SrBaAsBr (R3m) by GGA-PBEsol (remark: without LO-TO splitting) -> top zone-centre optical mode 161 cm-1
Ti2Pt2GeSn (R3m) by GGA-PBEsol -> softest optical mode frequency at q = 0 (negative if unstable) 81.11 cm-1
TaNiCu2 (P4/mmm) by HISS (remark: without LO-TO splitting) -> top zone-centre optical mode 256 cm-1
PbB2HfSe6 (R-3) by SCAN+rVV10 -> volume 24.7 A^3/atom
ZnCuZr2 (P4/mmm) by GGA-PBEsol -> Debye temperature derived from elastic moduli 260.9 K
SrSF6 (C2), on the lattice of BaSF6 by LMBJ -> computed E_g (direct) 6.501 eV
NiCoPd10 (I4/mmm) by GGA-PBEsol -> softest optical mode frequency at q = 0 (negative if unstable) 77.25 cm-1
BeCuGaSe3 (Cm) by SevenNet-0+D3(BJ) (machine-learned potential) -> softest optical mode frequency at q = 0 (negative if unstable) 66.27 cm-1
Lu2AgP2O (C2/m) by r²SCAN -> volume 17.7 A^3/atom
ZnFe2Ti3 (P4/mmm) by GGA-PBEsol -> single-crystal elastic constant C33 229.9 GPa, single-crystal elastic constant C44 74.72 GPa, polycrystalline Poisson's ratio ν (Hill average) 0.305, speed of sound (longitudinal, polycrystalline) 6.431 km s⁻¹, polycrystalline transverse sound velocity 3.408 km s⁻¹, Debye temperature derived from elastic moduli 479.4 K
TiRu (R-3m) by r²SCAN -> a 4.338 Å, lattice parameter c 5.321 Å, ρ 8.555 g/cm^3, mean nearest-neighbour (NN) spacing 2.657 Å, avg. distance from Ti to its 8 NNs 2.658 Å
LaAgAs (P63/mmc) by GGA-PBEsol -> incompressibility 84 GPa
In2TlAl2Sb5 (Imm2) by DFT-LDA -> softest optical mode frequency at q = 0 (negative if unstable) 26.06 cm-1
RbBrF2 (P6_3/mmc) by AM05 -> conduction-band effective mass 1.19 m_e
Ag4H3F (I4/mmm) by r2SCAN+SOC -> volume 12.2 A^3/atom
SrCaZnBi2 (Cmc21) by r²SCAN -> volume 31.4 A^3/atom